Calculations on aqueous-phase [Ga(CH₃O₃S)(H₂O)₅]2+ (octahedral, singlet, ligand bound by 1 sulfuryl O; ligand, in any protonation state: methanesulfonate) with B3LYP-D4/C-PCM with 12 explicit outer waters yield a mean bond length from Ga to the ligand's sulfuryl O of 2.002 Å, an average Ga–OH₂ bond length of 1.992 Å, a number of H-bonds donated to outer-shell waters of 9 and a number of hydrogen bonds accepted from outer-sphere water molecules of 1. Calculations on the removal of one surface atom as AlF3(g) on initially bare Al(110), after adsorbing 8.9 F per nm² (0.90 nm² cell) with r²SCAN+rVV10 (remark: not checked against measurements; a rebuilt layer, which a real surface needn't reach; an upper bound) yield a lowest removal energy found among the sites, with any ligands supplied by the surface of 2.29 eV. With B3LYP-D4/C-PCM, we obtain for TS1 for Ga–Sb cleavage by HBr in the GaSb cluster model Ga(OH)₂(H₂O)-SbH₂ in aqueous solution (3 further explicit waters, etchant at 1 mol/L, its parts already together, direct path with no adduct; at this point: H transfer) a Ga–Sb(leaving group) distance of 2.621 Å and a magnitude of the imaginary frequency ν‡ of 572 cm-1. With rev-vdW-DF2, we obtain for the elementary step MoCl₅(ads) + H(ads) → MoCl₄(ads) + HCl(ads) on the Si-terminated (110) surface of Mo₅Si₃ (remark: this method missed its lab check; only an estimate, as no saddle converged; further bonds break past the saddle) a reaction barrier referenced to the separately adsorbed reactants of 2.24 eV. Calculations on the reaction SiH₃N(CH₃)₂(a) → SiH₂N(CH₃)₂(a) + H(a) on PtSi(011), Si termination, b < a < c axis convention with harmonic transition-state theory on RPBE//rev-vdW-DF2 (remark: DFT didn't follow the whole path) yield a log₁₀ of the forward rate constant k_f (s⁻¹) at 200 °C of 7.3, a log₁₀ of the forward rate constant k_f (s⁻¹) at 300 °C of 8.1, a log₁₀ of the forward rate constant k_f (s⁻¹) at 400 °C of 8.7, a base-10 logarithm of the per-site reverse rate constant in s⁻¹ at 300 °C and unit coverages of -0.5 and a log10 of the reactive sticking probability at 300 °C of -8.0. With ωB97M-V//ωB97X-D3(BJ), we obtain for the gas-phase dissociation SiCl(OMe)2 → SiCl(OMe) + OCH3 (remark: not checked against measurements) an energy required to break the bond at T = 0 K of 2.65 eV. With r²SCAN+rVV10//rev-vdW-DF2, we obtain for CHNH adsorbed on the Mo (111) facet (remark: the same calculation in rev-vdW-DF2 missed its lab check) a formation energy referenced to gas-phase CH₄, NH₃ and H₂ of 0.60 eV. With CCSD(T)//PBE0-D3(BJ), we obtain for the gas-phase reaction Sn(tBu)(NMe2)3 + HF → SnF(NMe2)3 + isobutane (remark: not checked against measurements; the barrier from the reactants' complex may be much higher) a single-step enthalpy of the transition state relative to separated reactants at 298 K of 111.5 kJ/mol. With r²SCAN + T-matrix and Boltzmann transport, we obtain for In at the Zr position (InZr) in monoclinic ZrO₂ in P2₁/c (q = -1, defect density 1×10²⁰ cm⁻³, without phonon-carrier scattering, orientational average) (remark: this method missed its lab check on dopants that give free carriers; the defect's scattering is probably a little low; the host's anharmonic force constants fit less well than usual) a κ_L at 200 K of 15.7 W m⁻¹ K⁻¹, a κ_L at 400 K of 7.63 W m⁻¹ K⁻¹ and a κ_L at 600 K of 5.30 W m⁻¹ K⁻¹. Calculations on the recoil ejection of Cl from the surface of clean TiN(100) surface after addition of 2.8 Cl/nm² (outermost Cl atom with 1 Cl-Ti bond to the surface, 4.378 eV recoil along the outward surface normal, 0.71 nm² cell, 0 K, single trajectory) with r²SCAN molecular dynamics (remark: the fragment may still share charge with the slab where its flight was stopped) yield a spin moment inside the atomic spheres of the chlorine at 10.63 fs of 0.00 Bohr magnetons, a spin moment inside the atomic spheres of the chlorine at 23.5 fs of 0.00 Bohr magnetons, a spin moment inside the atomic spheres of the chlorine at 38.79 fs of 0.00 Bohr magnetons, a spin moment inside the atomic spheres of the chlorine at 55.63 fs of 0.00 Bohr magnetons and a spin moment inside the atomic spheres of the chlorine at 72.47 fs of 0.00 Bohr magnetons. With r²SCAN+rVV10, we obtain for Rh/Cl/Si(100)-(2×1) (single Rh adatom, one Cl per dimer atom) (not restricted to non-reactive adsorption) (remark: this method missed its lab check; an atom lies within the surface; it reacts with the surface, and a lower structure may well be missing) an adatom adsorption energy vs. free atom, sign chosen so that positive means bound of 4.95 eV. With r²SCAN ΔSCF on r²SCAN+rVV10 geometries, we obtain for a surface Ru atom (bonded to 9 Ru, and to O of the adsorbate; 1.2 Å below the adsorbate-free surface's top heavy atom) beside intact adsorbed iPrOH on (0001) face of ruthenium with 25% of its hcp hollows filled by oxygen in a 2×2 superstructure (adsorption density 0.99 nm⁻²) a Ru 3d5/2 binding energy (referenced to the Fermi level, calibrated to one measured line) of 279.72 eV, a XPS chemical shift of Ru 3d5/2 from the substrate component of -0.28 eV, an initial-state contribution to the Ru 3d5/2 core-level shift relative to the substrate peak of -0.24 eV and a final-state (screening) contribution to the Ru 3d5/2 binding energy shift from the substrate line of -0.04 eV. With ωB97M-V//ωB97X-D3(BJ), we obtain for Br atom loss from gaseous SiBrI₃ to form SiI₃ (remark: not checked against measurements) an energy required to break the bond at T = 0 K of 3.57 eV. With RPBE//PBE0-D3(BJ), we obtain for the gas-phase reaction Al(CH2CHCH2)I2 → AlHI2 + CH2CCH2 (remark: not checked against measurements) an enthalpy change for the reaction at 298 K of 128.4 kJ/mol. Calculations on a B monovacancy (VB) in c-BN (S = 1/2 center, net charge -2, symmetry ~C3v) with r²SCAN on HSE06 geometries yield a total spin population on the B atoms of -0.03 electrons and a total spin population on the N atoms of 1.02 electrons. With transition-state theory on r²SCAN+rVV10, we obtain for MoCl5 adsorbed on a full inhibitor layer of ethanol (bound by EtOH + OH* → C2H5O* + H2O; 5.9 per nm²) on amorphous HfO₂ with 6.7 OH/nm² (supercell area 1.19 nm², p_gas = 10 Pa) (remark: not checked against measurements; one patch of a glass that a learned potential made; with estimated vibrations) a log10 of the equilibrium fractional coverage of the molecular (non-dissociated) precursor state at 400 °C, ignoring its reactions of -8.4.